{"formula": "isolated system of one neutral silicon atom and one neutral phosphorus atom", "case": "Φ = V/VC, with VC the bare-nucleus Coulomb repulsion, lowest electronic state found", "xc": "scalar-relativistic r2SCAN", "remark": "not checked against measurements", "screening function χ at an internuclear separation of 0.4 Å": 0.136, "screening function χ at an internuclear separation of 0.45 Å": 0.116, "screening function χ at an internuclear separation of 0.5 Å": 0.0949, "screening function χ at an internuclear separation of 0.6 Å": 0.0644, "screening function χ at an internuclear separation of 0.7 Å": 0.0454, "screening function χ at an internuclear separation of 0.8 Å": 0.0332}
{"formula": "isolated system of one neutral calcium atom and one neutral ruthenium atom", "case": "lowest-lying state found, measured from the free-atom dissociation limit", "xc": "scalar-relativistic LDA", "remark": "not checked against measurements", "pair potential V(r) at r = 1.2 Å [eV]": 36.87, "pair potential V(r) at r = 1.3 Å [eV]": 20.72, "pair potential V(r) at r = 1.4 Å [eV]": 10.51, "pair potential V(r) at r = 1.5 Å [eV]": 4.237, "pair potential V(r) at r = 1.6 Å [eV]": 0.581, "pair potential V(r) at r = 1.8 Å [eV]": -2.236}
{"formula": "Ce-doped polar orthorhombic HfO2 (Pca2₁) with Ce on 12.5% of cation sites", "case": "one Hf28Ce4O64 quasi-random supercell as a single-domain (111) film, equibiaxial strain of -2%, Voigt axes set with 1 on the long axis and 3 on the polarization vector counted from the fluorite structure", "xc": "r2SCAN+rVV10", "remark": "not checked against measurements", "piezoelectric coefficient e33 [C/m2]": -1.89, "piezoelectric coefficient e31 [C/m2]": -1.15, "piezoelectric coefficient e32 [C/m2]": -1.44, "piezoelectric coefficient e15 [C/m2]": -0.07, "piezoelectric coefficient e24 [C/m2]": 0.73}
{"formula": "gas-phase reaction SiMe3(OiPr) → SiHMe3 + Me2CO", "xc": "ωB97M(2)//PBE0-D3(BJ)", "remark": "not checked against measurements", "molar enthalpy of reaction, Δ_rH_m, at 298 K [kJ/mol]": 153.6}